DFT results

r2SCAN+rVV10 gives La3Bi7 (Cmmm) a nearest neighbours (La–Bi) of 3.39 Å and a nearest neighbours (Bi–Bi) of 3.41 Å. r²SCAN predicts that RbWAsO6 (P312) has a nearest neighbours (As–O) of 1.84 Å, a nearest neighbours (W–O) of 1.92 Å and a nearest neighbours (Rb–O) of 2.90 Å. r²SCAN predicts that tetragonal CrRh4Pt4 (I4/mmm) has a nearest neighbours (Rh–Rh) of 2.65 Å and a nearest neighbours (Cr–Pt) of 2.66 Å. r2SCAN+rVV10 predicts that monoclinic Fr2UO2S2 (C2/m) has a nearest neighbours (U–O) of 1.83 Å, a nearest neighbours (U–S) of 2.73 Å and a nearest neighbours (Fr–O) of 3.09 Å. r²SCAN predicts that Na2Mg2F7 (Fd-3m) has a nearest neighbours (Mg–F) of 1.96 Å and a nearest neighbours (Na–F) of 2.22 Å. r²SCAN predicts that HfPd2Au (P4/mmm) has a nearest neighbours (Hf–Pd) of 2.82 Å and a nearest neighbours (Pd–Au) of 2.83 Å. r²SCAN predicts that HfMnPd14 (P4/mmm) has a nearest neighbours (Hf–Pd) of 2.76 Å, a nearest neighbours (Mn–Pd) of 2.76 Å and a nearest neighbours (Pd–Pd) of 2.76 Å. r²SCAN predicts that Sc3MgNi4 (R-3m) has a nearest neighbours (Sc–Ni) of 2.64 Å and a nearest neighbours (Mg–Ni) of 2.72 Å. r2SCAN+U predicts that orthorhombic CsCuRhF6 (Imma) has a nearest neighbours (Cu–F) of 1.89 Å, a nearest neighbours (Rh–F) of 1.97 Å and a nearest neighbours (Cs–F) of 3.06 Å. r²SCAN gives Zr2CoSi (Amm2) a nearest neighbours (Co–Si) of 2.46 Å, a nearest neighbours (Zr–Co) of 2.72 Å and a nearest neighbours (Zr–Si) of 2.74 Å. r2SCAN+rVV10 predicts that triclinic C14H6Br4F4I2N6 (P-1) has a nearest neighbours (H–N) of 1.01 Å, a nearest neighbours (C–H) of 1.08 Å, a nearest neighbours (C–N) of 1.31 Å, a nearest neighbours (C–F) of 1.34 Å, a nearest neighbours (C–C) of 1.38 Å and a nearest neighbours (C–Br) of 1.89 Å. r²SCAN predicts that tetragonal TiPd9Bi2 (P4/mmm) has a nearest neighbours (Pd–Pd) of 2.72 Å, a nearest neighbours (Ti–Pd) of 2.72 Å and a nearest neighbours (Pd–Bi) of 2.85 Å.